DFT results

* Rb2IrCl4F2 (space group C2/m): r²SCAN+rVV10 Ir-projected spin moment magnitude from a calculation with spin-orbit coupling 0.02 Bohr magnetons, total spin moment (SOC included) 0.06 μB per formula unit
* Cl6CoFr2 (space group Fm-3m): r²SCAN+U+rVV10 Co-projected spin moment magnitude from a calculation with spin-orbit coupling 1.49 Bohr magnetons
* BaIrF6 (barium hexafluoroiridate(IV)) (space group R-3): r2SCAN meta-GGA Ir-projected spin moment magnitude from a calculation with spin-orbit coupling 0.06 Bohr magnetons, total spin moment (SOC included) 0.11 μB per formula unit
* O6PbPuSr2 (space group P2_1/c): r2SCAN meta-GGA Pu-projected spin moment magnitude from a calculation with spin-orbit coupling 0.03 Bohr magnetons
* Ag2Br4F2Ir (space group C2/m): r²SCAN+rVV10 Ir-projected spin moment magnitude from a calculation with spin-orbit coupling 0.09 Bohr magnetons, total spin moment (SOC included) 0.21 μB per formula unit
* InPuBr5 (space group P-1): r²SCAN+rVV10 In-projected spin moment magnitude from a calculation with spin-orbit coupling 0.24 Bohr magnetons, Pu-projected spin moment magnitude from a calculation with spin-orbit coupling 4.66 Bohr magnetons
* InW2O2F6 (space group Cm): r²SCAN+U W-projected spin moment magnitude from a calculation with spin-orbit coupling 0.67 Bohr magnetons, O-projected spin moment magnitude from a calculation with spin-orbit coupling 0.12 Bohr magnetons, total spin moment (SOC included) 2.93 μB per formula unit
* AgO8P2Pu (space group P-1): r²SCAN+U Ag-projected spin moment magnitude from a calculation with spin-orbit coupling 0.49 Bohr magnetons, Pu-projected spin moment magnitude from a calculation with spin-orbit coupling 3.40 Bohr magnetons
* Na3Tl3IrO8 (space group R-3m): r2SCAN meta-GGA Ir-projected spin moment magnitude from a calculation with spin-orbit coupling 0.07 Bohr magnetons, total spin moment (SOC included) 0.16 μB per formula unit
* IrLi4MnO6 (space group C2): r²SCAN+U Ir-projected spin moment magnitude from a calculation with spin-orbit coupling 0.18 Bohr magnetons
* Ag2F8HgIr (space group P2/m): r2SCAN meta-GGA Ir-projected spin moment magnitude from a calculation with spin-orbit coupling 0.03 Bohr magnetons
* Br12IrSe2 (space group C2/m): r²SCAN+rVV10 Ir-projected spin moment magnitude from a calculation with spin-orbit coupling 0.04 Bohr magnetons, total spin moment (SOC included) 0.10 μB per formula unit
* Au2Ba6Ga (space group Fmmm): r²SCAN+rVV10 Ga-projected spin moment magnitude from a calculation with spin-orbit coupling 0.23 Bohr magnetons
* IrF4 (space group P21/c): r²SCAN+rVV10 Ir-projected spin moment magnitude from a calculation with spin-orbit coupling 0.27 Bohr magnetons
* Ba2IrO6Pd (space group C2/m): r2SCAN meta-GGA Ir-projected spin moment magnitude from a calculation with spin-orbit coupling 0.14 Bohr magnetons
* IrO6Sr2Zr (space group Fm-3m): r2SCAN meta-GGA Ir-projected spin moment magnitude from a calculation with spin-orbit coupling 0.24 Bohr magnetons, total spin moment (SOC included) 0.52 μB per formula unit
* Cs3NaIrO6 (space group R-3c): r2SCAN meta-GGA Ir-projected spin moment magnitude from a calculation with spin-orbit coupling 0.22 Bohr magnetons
* CsNpSe3 (space group Pm-3m): r²SCAN+rVV10 Se-projected spin moment magnitude from a calculation with spin-orbit coupling 0.25 Bohr magnetons
* CdIrO6Sr3 (space group R-3c): r2SCAN meta-GGA Ir-projected spin moment magnitude from a calculation with spin-orbit coupling 0.07 Bohr magnetons, total spin moment (SOC included) 0.15 μB per formula unit
* Ca2IrO6Ru (space group C2/m): r2SCAN meta-GGA Ir-projected spin moment magnitude from a calculation with spin-orbit coupling 0.28 Bohr magnetons
* LaIrO5 (space group P-1): r2SCAN meta-GGA Ir-projected spin moment magnitude from a calculation with spin-orbit coupling 0.50 Bohr magnetons
* SrIrF6·2H2O (space group P2_1/c): r2SCAN meta-GGA Ir-projected spin moment magnitude from a calculation with spin-orbit coupling 0.09 Bohr magnetons, total spin moment (SOC included) 0.15 μB per formula unit
* CdF6Ir (space group R-3): r2SCAN meta-GGA Ir-projected spin moment magnitude from a calculation with spin-orbit coupling 0.06 Bohr magnetons, total spin moment (SOC included) 0.12 μB per formula unit
* CaCuO4Pt (space group C2/c): r2SCAN meta-GGA Cu-projected spin moment magnitude from a calculation with spin-orbit coupling 0.62 Bohr magnetons